Simulation summary

When ilmenite-type LiNbO3(0001) surface (film thickness 18.9 Å) is calculated with PBE (remark: doubtful: it includes the strain energy of another functional's geometry), the specific surface energy is 0.24 J/m^2.
When α-AlNaO2(11-20) surface (film thickness 4.3 Å) is calculated with PBEsol+D3(BJ) (remark: doubtful: it includes the strain energy of another functional's geometry), the specific surface energy is 2.35 J/m^2.
We ran PBEsol on GeO6Te2(010) surface in P21/c (film thickness 10.3 Å) and found that its specific surface energy is 0.78 J/m^2.
We ran PBEsol on ordered Ga0.5Al0.5Sb(010) surface in Cm (film thickness 5.5 Å) (remark: doubtful: it includes the strain energy of another functional's geometry) and found that its specific surface energy is 0.33 J/m^2.
When ordered In0.8Al0.2As(11-20) surface in R3m (film thickness 8.6 Å) is calculated with PBE, the specific surface energy is 0.44 J/m^2.
When BInP2(11-20) surface in R3m (film thickness 7.3 Å) is calculated with LDA (remark: doubtful: it includes the strain energy of another functional's geometry), the specific surface energy is 0.36 J/m^2.
We ran PBE on AsNbPTa(010) surface in Imm2 (film thickness 6.8 Å) and found that its specific surface energy is 2.38 J/m^2.
When Au2Ca2Pb(100) surface in P4/mbm (film thickness 11.9 Å) is calculated with PBEsol, the specific surface energy is 0.88 J/m^2.
When Pb3SSeTe(11-20) surface in P3m1 (film thickness 6.6 Å) is calculated with PBE, the specific surface energy is 0.38 J/m^2.
We ran PBEsol on PVZr(001) surface in Pnma (film thickness 3.9 Å) and found that its specific surface energy is 2.51 J/m^2.
We ran PBEsol on Al2GaInN4(010) surface in Cm (film thickness 4.8 Å) and found that its specific surface energy is 1.95 J/m^2.
We ran PET-OMAD-S (machine-learned potential) on the (110) surface of NbSb2 in C2/m (6.7 Å film) and found that its specific surface energy is 1.15 J/m^2.